r2SCAN meta-GGA predicts that Ga5Sc4Ba in No. 123 has a calculated VBM–CBM gap of 0.00 eV.

DFT (PBEsol) predicts that a film with its surfaces parallel to the (100) planes of Ag5MgSr (thickness ≈ 7 Å) has a calculated VBM–CBM gap of 0.00 eV.